Simulation summary

## monoclinic HgPbSn2Te4 in P2/m
r2SCAN-L results
remark: doubtful: it includes the strain energy of another functional's geometry
formation energy per atom: -0.25 eV atom⁻¹

## orthorhombic NbSi4C2Ge3 in Imm2
r2SCAN results
density: 4.512 g/cm^3
average nearest-neighbor distance: 2.054 angstrom
cell parameter a: 3.213 angstrom
lattice constant b: 18.62 angstrom
c-axis length: 5.502 angstrom
⟨d⟩ from the Nb site to its 2 NNs: 2.183 angstrom

## orthorhombic Cu2CdSiS2Te2 in Fmm2
PET-OMat-S (machine-learned potential) results
G_H: 22.24 GPa
Young's modulus (Voigt–Reuss–Hill average): 58.83 GPa
isotropic Poisson ratio (VRH): 0.323
polycrystalline longitudinal sound velocity: 4.077 km s⁻¹
transverse wave speed c_T in a polycrystalline solid: 2.087 km s⁻¹
Debye temperature from elastic constants: 241.8 K

## monoclinic HfSnPtSe6 in Cm
PBEsol results
calculated smallest valence-to-conduction band gap at the same k-point: 0.943 eV

## Pd2Al in C2/m
r2SCAN results
remark: without LO-TO splitting
highest optical phonon frequency at Γ: 390 cm⁻¹

## tetragonal AuAg3 in I4/mmm
MACE-MPA-0 (machine-learned potential) results
remark: without LO-TO splitting
highest optical phonon frequency at Γ: 143 cm⁻¹

## CaF2-type iron disilicide, +3.6% biaxial strain in the (001) plane
MS-PBEl results
electronic DOS in a window of about ±0.2 eV centered on the Fermi energy: 0.845 states/eV per atom
⟨v_F⟩: 4.191 10⁵ m/s
elastic strain energy: 15.12 meV per atom
half-trace of the in-plane stress tensor (compression negative): 5.897 GPa

## cubic NaAg3ZrSe4 in P-43m
evGW0@r2SCAN results
calculated bandgap energy: 2.20 eV

## tetragonal CdPb4SSe4 in I-4m2
HSE06 results
electron band mass: 0.77 m_e

## orthorhombic BeCd3Te4 in Amm2
HSE06 results
calculated bandgap energy: 1.83 eV

## Nb2OsNiSn2 in I-42d
r2SCAN results
electron band mass: 0.74 m_e

## ScTlSnBr6 in P312
PBEsol results
relative permittivity ε_r (electronic contribution, averaged over directions): 4.692
directionally averaged long-wavelength refractive index: 2.166
softest optical mode frequency at q = 0 (negative if unstable): -25.44 cm⁻¹

## monoclinic Ca2Cu3Ga in Cm
PET-OMat-S (machine-learned potential) results
G_H: 23.39 GPa
Young's modulus (Voigt–Reuss–Hill average): 61.76 GPa
isotropic Poisson ratio (VRH): 0.320
polycrystalline longitudinal sound velocity: 4.256 km s⁻¹
transverse wave speed c_T in a polycrystalline solid: 2.189 km s⁻¹
Debye temperature from elastic constants: 272.1 K

## hexagonal PbAgBi in P63mc, on the lattice of CdAgBi
HSE06 results
calculated bandgap energy: 0.00 eV

## rhombohedral Ir4Bi4Se3S in R3
PBEsol results
remark: doubtful
relative permittivity ε_r (electronic contribution, averaged over directions): 24.44
directionally averaged long-wavelength refractive index: 4.944

## orthorhombic In3GaP2Sb2 in Pmm2
PET-MAD-S 1.6 (machine-learned potential) results
Debye temperature from elastic constants: 245.7 K

## Ni4N in Pm-3m
optB86b-vdW+SOC results
magnetization M: 0.26 μB/atom

## hexagonal CaHOBr in P63mc, on the lattice of SrHOBr
HSE06 results
calculated smallest valence-to-conduction band gap at the same k-point: 5.316 eV

## NaInTe2 in I-42d
r2SCAN results
softest optical mode frequency at q = 0 (negative if unstable): 33.96 cm⁻¹

## trigonal Li2HfCl6 (lithium hexachlorohafnate) in P-31m, on the lattice of Li2HfBr6
HSE06+D3 results
calculated smallest valence-to-conduction band gap at the same k-point: 5.683 eV

## Ca2MgSe3 in P-3m1, on the lattice of Ca2MgS3
GW (G₀W₀@LDA) results
calculated smallest valence-to-conduction band gap at the same k-point: 4.199 eV

## tetragonal SrCa2NSb in P4/mmm
PBEsol results
formation energy per atom: -1.12 eV atom⁻¹

## triclinic Cu2InAlSeS3 in P1
PBEsol results
volume per atom: 20.1 Å3/atom

## triclinic BaCaSn in P-1
HSE06 results
volume per atom: 40.2 Å3/atom